According to DFT-r2SCAN, ordered Ba₂Cd₀.₅Zn₀.₅P₂ (space group I222) has an electronic part of the relative permittivity at the r²SCAN level of 8.39.
According to r2SCAN+D4, SbSe₂F₆ (space group P-1) has a computed band-gap energy of 1.7 eV.
According to DFT-r2SCAN, LaOBr (space group P4/nmm) has an E_f of -3.3 eV atom⁻¹.
At the DFT-r2SCAN level, AlZnY (space group P6₃/mmc) shows a V/N of 21 A^3/atom.